DFT results

Within r2SCAN, BaTi4N6 in Cmcm is found to have an energy above the convex hull of 137 meV/atom, a crystal binding energy relative to isolated atoms of 6.00 eV atom⁻¹ and a ρ_calc of 5.43 g/cc.
Within HSE06, C7H10CuF6NS2 in #15 is found to have a theoretical direct band gap of 3.30 eV and a theoretical E_gap with SO coupling of 3.28 eV.
AlZnTa4C2 in #187 was studied in r2SCAN, where its theoretical band gap equals 0.00 eV.
Within r2SCAN, In3Pt4PdBa2 in #115 is found to have a small-sphere absorption in water over the 400–700 nm range of 24 μm²/μm³ and a small-sphere absorption in water over the 700–1350 nm range of 7.1 μm²/μm³.
Within r2SCAN, NiZrScSi2 in #12 is found to have a shortest Ni–Si distance of 2.27 Å, a shortest Sc–Si distance of 2.71 Å and a shortest Zr–Si distance of 2.78 Å.
Within HSE06, DyI2Cl in #12 (remark: 4f levels left out) is found to have a theoretical direct band gap of 3.92 eV, a theoretical E_gap with SO coupling of 3.64 eV and a theoretical spin-orbit-corrected direct band-gap energy of 3.77 eV.
Ta2NiAl in P4mm was studied in r2SCAN, where its bare conduction-electron plasma energy Ep equals 4.55 eV, its minimum unscreened plasma energy over polarizations equals 3.89 eV, its position of the lowest plasmon resonance equals 20.31 eV, its solar absorptivity of the opaque material equals 40 %, its luminous transmittance T_lum for a 10 nm thin film equals 22 % and its width of the hyperbolic region equals 0.00 eV.
AuSbO4 in #9 was studied in r2SCAN, where its n-type DOS effective mass equals 0.42 m0, its effective density of states in the conduction band at 300 K equals 6.9e+18 cm⁻³, its CB1–CB2 separation equals 0.38 eV, its mh equals 2.2 m0, its hole DOS effective mass equals 6.4 m0 and its hole effective density of states (Nv) at 300 K equals 4.1e+20 cm⁻³.
TaFeTe4 in #12 was studied in r2SCAN+rVV10, where its density of states at the Fermi energy equals 0.23 per eV per atom.
Within r2SCAN+U, Sr2FeP3O12 in #15 is found to have an n-type DOS effective mass of 20 m0, an effective density of states in the conduction band at 300 K of 2.3e+21 cm⁻³, a separation between the lowest conduction band and the next one of the same spin of 0.00 eV, a mh of 5.9 m0, a hole DOS effective mass of 5.5 m0 and a hole effective density of states (Nv) at 300 K of 3.2e+20 cm⁻³.
Within r2SCAN, Ni2GaAs in P21/c is found to have a density of states at the Fermi energy of 0.31 per eV per atom.
C3H5N5 in #14 was studied in r2SCAN+rVV10, where its average Bader volume of C equals 5.4 Å³, its average Bader volume of H equals 3.4 Å³ and its average Bader volume of N equals 15.3 Å³.